| formula | system | method | remark | result |
|---|---|---|---|---|
| Ni at the (10-12)[1-210] symmetric tilt grain boundary of hcp Ru | solute coverage of one atom per 0.69 nm² | RPBE | only its sign in r2SCAN was checked against measurements | Rice-Wang ΔW_sep per solute, most favorable free-surface site on either side of the fracture (< 0 embrittling) -0.14 eV |
| a-GaZnO (Ga:Zn = 1:2) | Zn atom (with a share of the trapped electrons; neighbours O at 1.94, 2.03 and 2.07 Å; nearest metal Zn at 2.59 Å; 4.35 Å from the defect) at interstitial H (charge -1; as a hydroxyl; nearest metals Zn at 2.3 Å, Zn at 2.4 Å, Ga at 2.6 Å, Ga at 2.6 Å and Ga at 2.9 Å) | r²SCAN | such values missed their lab check; a learned potential made the glass; metals trap two of the electrons, and in HSE06 such forms are almost never as stable as charge +1 | QCC C_Q for Zn-67 21.9 MHz; EFG tensor asymmetry 0.51 |
| hydrogen outdiffusion at the molybdenum (110) surface | absorbed H (up to 2.15 Å deep) to adsorbed, each in its lowest-energy site, 1.8 atoms/nm², over-barrier hopping only | r2SCAN+rVV10 + harmonic transition-state theory on rescaled rev-vdW-DF2 geometries and vibrations | almost no barrier, so only a formal rate | log₁₀(k/s⁻¹) at 200 °C 13.0; log₁₀(k/s⁻¹) at 300 °C 13.1; log₁₀(k/s⁻¹) at 400 °C 13.1 |
| CH3-functionalized a-SiO2 with 4.1 Si-CH3 sites per nm² | C atom (bonded to 3 H and Al; one of 2 alike) of intact adsorbed AlMe2Cl, adsorption density 0.69 nm⁻² | PBEsol ΔSCF on r2SCAN+rVV10 geometries | its lab check passed, but had no case like this; one small patch, and a learned potential made the glass | C 1s XPS peak position on a binding-energy scale zeroed at the adsorbate-free surface's vacuum level and calibrated with one measured line 287.91 eV |
| nitrogen substituting for oxygen in amorphous indium gallium zinc oxide (In:Ga:Zn = 3:1:1) | at the oxygen site bound to gallium at 1.85 and 1.95 Å and to indium at 2.16 Å before defect formation | HSE06 (relaxed in HSE06) | a learned potential made the glass; not checked against measurements, and a related check on crystals missed; one site in one model | ΔE_rxn of O vacancy filling (½N2 reference, charge 0 → -1, EF = EC, negative when favored) 0.97 eV; ΔE_rxn of O vacancy filling (½N2 reference, charge +2 → -1, EF = EC, negative when favored) 3.30 eV |
| the reaction Co(CH2CHCH2)(CO)3* → Co(CO)3* + CH2CHCH2* on Al/Co-terminated CoAl(110) | - | harmonic transition-state theory on r2SCAN+rVV10//rev-vdW-DF2 | the same calculation in rev-vdW-DF2 missed its lab check on barriers; the program warned about an electronic state; the slab's lower magnetic state isn't used | log10 of the forward rate coefficient in s⁻¹ at 200 °C 7.8; log10 of the forward rate coefficient in s⁻¹ at 300 °C 8.9; log10 of the forward rate coefficient in s⁻¹ at 400 °C 9.7; log10 kb (s⁻¹ per site, unit coverages) at 300 °C -18.9; log10 of the reaction probability per gas-surface collision at 300 °C -1.8 |
| amorphous mixed oxide of indium, gallium and zinc in the atomic proportions 3:1:2 | Zn atom (bonded to 4 O and 1 H; to 4 O without the defect; 2.13 Å from the defect) at interstitial H (charge -1; as H on metal; nearest metals Ga at 1.6 Å, Zn at 2.1 Å, In at 3.1 Å, Zn at 3.2 Å and In at 3.3 Å) | LAK on r2SCAN geometries | such values missed their lab check; a learned potential made the glass; usually not the lowest form at this charge; includes a lasting rearrangement of the glass | QCC C_Q for Zn-67 22.0 MHz |
| Ir(hfac)(CO) adsorbed on Ir(211) | hfac: hexafluoroacetylacetonate | r2SCAN+rVV10//rev-vdW-DF2 | the same calculation in rev-vdW-DF2 missed its lab check | formation energy referenced to solid Ir and gas-phase CH4, H2O, HF and H2 9.28 eV |
| bare Si(100) slab with p(2×2) dimer buckling | C atom (bonded to 3 H and N; one of 8 alike) of intact adsorbed Sn(NMe2)4, adsorption density 0.85 nm⁻² | HSE06 ΔSCF on r2SCAN+rVV10 geometries | not checked against measurements; at best metastable, as a reacted form is lower | C 1s core-level shift relative to C bonded to 3 H and N in gas-phase Sn(NMe2)4 -0.71 eV |
| gas-phase dissociation Co(SiCl3)(CO)⁺ (rearranged) → Co(CO) + SiCl3⁺ | - | ωB97M-V//ωB97X-D3(BJ) | not checked against measurements; spin-contaminated | ΔE_diss(0 K) 3.31 eV |
| wurtzite zinc oxide | point defect Li_Zn, overall spin moment 1 μB when the defect charge is 0, 0 μB when it is -1 | DD-r2SCAN | this level is far from its measurements | generalized coordinate change ΔQ, charge states 0/-1 3.09 amu^½ Å; largest atom displacement on changing charge state, 0/-1 0.36 Å |
| initially bare Si0.5Ge0.5(100), with buckled dimers (p(2×2)), after adsorbing 13.1 F per nm² | reaction F(g) → F(surface), 1.23 nm² surface cell | HSE06//r2SCAN+rVV10 | r2SCAN+rVV10 missed its lab check on metals; a rebuilt layer, which a real surface needn't reach; one random arrangement of the alloy | average reaction energy from zero to this coverage -5.04 eV |
| CsCl-type ruthenium aluminide | point defect V_Al | GGA-PBEsol | not checked against measurements | Ω_rel -6.1 Å3; defect-induced change in total magnetic moment 0.0 μB; dE_f/dε for biaxial strain in the (001) plane, tension positive 88 meV/%; dE_f/dε (uniaxial stress ∥ [100], tensile ε > 0) 30 meV/% |
| the gas-phase reaction SiCl3(NHiPr) → SiHCl3 + HN=CMe2 | - | transition-state theory on ωB97M-V//PBE0-D3(BJ) | not checked against measurements | common logarithm of the unimolecular rate coefficient in the high-pressure limit (s⁻¹), 200 °C -18.3; common logarithm of the unimolecular rate coefficient in the high-pressure limit (s⁻¹), 300 °C -12.8; common logarithm of the unimolecular rate coefficient in the high-pressure limit (s⁻¹), 400 °C -9.0 |
| thermal ALD of Al3Sc on Al/Sc-terminated Al3Sc(111) from Sc(MeCp)3, then AlH(CH3)2 | doses: 10 Pa for 2 s then 100 Pa for 10 s, with 5 s purges | a mean-field microkinetic model on optB88-vdW//rev-vdW-DF2 (worse than guessing on published processes) | this model missed its lab check; growth from the precursor alone may be false; the precursor already loosens a ligand as it lands; the model has no sink for the precursor's carbon, so any that stays limits growth; no growth of Al3Sc, with solid Al4C3 favoured; that may be false, as this functional puts deposition too far uphill; the co-reactant alone keeps depositing its own metal; not yet steady | net GPC (Al, 100 °C) 0.63 atoms/nm²; net GPC (Sc, 100 °C) 0.00 atoms/nm² |
| free-standing (101) slab of tetragonal (P42/nmc) Hf0.5Zr0.5O2 with 6 cation layers | indexed on a 3.6 × 3.6 × 5.2 Å cell, Hf and Zr in alternate planes, bare, doped with 2 Gd for Hf and 1 O vacancy per 45 Å² cell, dopants in the second cation layer | one-shot HSE06 on r2SCAN+rVV10 orbitals and geometries | not checked against measurements | dissolution energy of bixbyite Gd2O3 with displaced host cations forming monoclinic HfO2 -0.778 eV per Gd |
| amorphous InGaZnO4 (cooled at 270 K/ps) | O atom (bonded to 2 In, 1 Ga and 1 Zn; 3.86 Å from the defect) at interstitial H (charge +1; as a hydroxyl; nearest metals Zn at 2.3 Å, In at 2.5 Å, Zn at 2.8 Å, In at 2.9 Å and Zn at 3.1 Å) | r²SCAN | such values missed their lab check; a learned potential made the glass | ¹⁷O C_Q 2.92 MHz; EFG tensor asymmetry 0.26 |
| zircon-type hafnium silicate | H_i–V_Hf center, charge -3, C1 symmetry, local vibrational mode: the only one, mainly a stretch of O-H | r²SCAN | - | change in harmonic wavenumber upon deuteration at the defect's H site -968.1 cm^-1; harmonic frequency ratio r = ω(H)/ω(D) for deuterium substitution of the defect's hydrogen 1.372; ¹⁶O → ¹⁸O isotope shift of the harmonic frequency for an O atom 0.97 Å from the defect H atom -12.0 cm^-1 |
| an O vacancy in amorphous In-Ga-Zn oxide (In:Ga:Zn = 1:3:2) | mean over sites | r²SCAN | a learned potential made the glass; probably too shallow; leaves out levels buried in the valence band, so may be too shallow | occupied Kohn–Sham defect level relative to the CBM, q = 0 -1.16 eV |
| non-crystalline HfO2 with 6.7 surface OH groups per square nanometer | reaction [CHO2]* + HfCl4 → Cl* + [CHO2]HfCl3* at a full inhibitor layer of HCOOH (bound by HCOOH + OH* → CHO2* + H2O; 6.7 per nm²), less one molecule per cell,, 1.19 nm² supercell | rev-vdW-DF2//r2SCAN+rVV10 | not checked against measurements; in the adsorbed product the ligand only bridges to the surface; one patch of a glass that a learned potential made; other bonds change too | reaction energy from the separated reactants to the adsorbed products -1.09 eV |
| splitting of Al(CH2CHCH2)I* into AlI* + CH2CHCH2* on the mixed aluminum/iridium-terminated IrAl(110) surface | - | harmonic transition-state theory on rev-vdW-DF2 | this method missed its lab check on barriers | log10 of the forward rate coefficient in s⁻¹ at 200 °C 9.0; log10 of the forward rate coefficient in s⁻¹ at 300 °C 9.7; log10 of the forward rate coefficient in s⁻¹ at 400 °C 10.1; log10 kb (s⁻¹ per site, unit coverages) at 300 °C 5.9 |
| B substituting for Si at the coincidence interface of tetragonal WSi2(110) with N-terminated TiN(111) | substituting for Si 1.5 Å from the interface plane, one solute atom per 0.71 nm², matched at 4:9 surface cells, rotated by 0.2°, TiN strained by 1.2% and 0.4% | r²SCAN | not checked against measurements; an idealized interface, with no sites tried inside the TiN | ΔE_seg from a substitutional site in bulk WSi2 (negative = attractive) 0.00 eV |
| a Ge vacancy near the interface of pseudomorphic Si0.5Ge0.5 on Si(001) | 7.8 Å into the Si0.5Ge0.5 from interface 1, at a site bonded to 2 Ge + 2 Si | HSE | one site in one model; this method missed its lab check | a_iso (73Ge, atom with the most spin, q = -1) -193.1 MHz |
| Cr3Si-type Mo3Al | relaxed using the r2SCAN functional | r2SCAN + spin-orbit coupling + Boltzmann transport with a constant mean free path | the same calculation in r2SCAN missed its lab check; the mean Hall coefficient's sign depends on the scattering that is assumed | ordinary low-field Hall coefficient RH at 295 K (negative for electrons) -1.80 ×10⁻¹⁰ m³/C |